Computed values

formula; symmetry; system; theory; remark; result
RbSnInCl6; P312; -; r2SCAN; -; formation energy from the elements -1.51 eV per atom
Cs2PbZn2S4; C2/m, No. 12; -; BLYP; -; calculated Eg (direct) 1.900 eV
Ca2SF2; P-3m1; +4.5% shear strain between [0001] and [1-100]; r2SCAN+D4; -; calculated Eg (direct) 4.013 eV
Mo2Al; P63/mmc, No. 194; -; vdW-DF-cx; -; electronic density of states near the Fermi level (within about 0.2 eV) 0.825 states/eV per atom
Sc2RuIn; P4/mmm; at 1.5 GPa; AM05; -; "electronic density of states near the Fermi level (within about 0.2 eV) 0.357 states/eV per atom; Fermi-surface average of vF 5.412 10⁵ m/s"
RuPtCoNi5; P4/mmm, No. 123; -; r2SCAN+rVV10; -; net spin moment 1.04 Bohr magnetons per atom
Mg3Zn3GeO8; C2/m; -; rigid-ion Morse (force field); -; "Voigt–Reuss–Hill shear modulus 89.46 GPa; VRH Young's modulus 224.9 GPa; highest phonon frequency at q = 0 for the cell used in the calculation 816.3 cm^-1; enthalpy of mixing ΔH_mix from the Fm-3m end members Mg6GeO8 and Zn6GeO8 1.801 meV/atom; Hill-averaged Poisson ratio 0.257; polycrystalline P-wave velocity 7.224 km s⁻¹"
Zn3V2O8; P-1, No. 2; -; HISS; -; lowest zone-centre optic mode frequency (negative when imaginary) 72.60 cm^-1
BaTl2Te4; P4/nbm; -; PET-OMAD-S (machine-learned potential); -; "Voigt–Reuss–Hill shear modulus 11.50 GPa; VRH Young's modulus 28.76 GPa; elastic stiffness c11 35.90 GPa; elastic stiffness c12 10.50 GPa; elastic stiffness c13 10.38 GPa; elastic stiffness c33 38.67 GPa"
Sr2ScLaIr; P4/mmm, No. 123; -; HISS; without LO-TO splitting; ω_max(Γ) 163 cm^-1
CaMgSe2; P4/mmm, No. 123; -1.5% biaxial strain in the (100) plane; WC; -; calculated Eg (direct) 1.327 eV
SnCd3Te4; I-42m, No. 121; -; r2SCAN; -; atomic volume 37.9 A^3/atom
Sr3SiO5; I4/mcm, No. 140; -; PBEsol; -; calculated bandgap 3.89 eV
NbCoMo4; Cmmm, No. 65; on the lattice of NbWMo4; r2SCAN; without LO-TO splitting; ω_max(Γ) 236 cm^-1
Li2In; I4/mmm; -; PBEsol; -; intrinsic resistivity at 300 K 12.3 μΩ·cm
CsNaLiTaS4; I-4, No. 82; -; r2SCAN+D3(BJ)+SOC; -; calculated bandgap 2.90 eV
Sc6GaN7; R-3, No. 148; -; PBEsol; -; static dielectric constant ε0 55.3
BaCuPF; P4/nmm, No. 129; on the lattice of BaMnPF; r2SCAN+rVV10; -; electronic density of states near the Fermi level (within about 0.2 eV) 0.366 states/eV per atom
Zr2TiS3H3Cl3; Cm; -; MACE-MPA-0+D3(BJ) (machine-learned potential); -; formation energy from the elements -1.35 eV per atom
Fr2MoAgI6; Fm-3m; -; optB88-vdW; -; atomic volume 40.0 A^3/atom
La4NiPt3Bi4; P-43m, No. 215; -; HISS+SOC; -; atomic volume 26.7 A^3/atom
CuAl2AsTe2; I-4m2, No. 119; -; LDA+U; -; Debye temperature from elastic wave velocities 278.2 K
V3GaO6; R3, No. 146; on the lattice of ScV3O6; LDA; -; net spin moment 0.60 Bohr magnetons per atom
CaPbSO6; P312, No. 149; -; HISS+SOC; without LO-TO splitting; ω_max(Γ) 798 cm^-1